Calculated properties

compound	symmetry	theory	remark	energy relative to the composition-weighted average of HfZr2S6 and HfMo2S6 in their P-31m forms [meV per atom]
Hf1 Mo1 S6 Zr1	P312	rev-vdW-DF2	doubtful: the cell and its end members may not have kept one structure	57.07